DFT (r2SCAN) run on amorphous GaZnO_x (Ga/Zn = 5/1), Ga atom (neighbours O at 1.86, 1.90 and 1.91 Å; H at 1.54 Å; nearest metal Zn at 3.09 Å; 1.54 Å from the defect) at interstitial H (charge -1; as H on metal; nearest metals Ga at 1.5 Å, Ga at 2.7 Å, Ga at 2.8 Å, Ga at 3.2 Å and Zn at 3.4 Å) (remark: such values missed their lab check; a learned potential made the glass; usually not the lowest form at this charge) finished: gallium-71 quadrupolar coupling C_Q = -27.9 MHz, η (EFG) = 0.47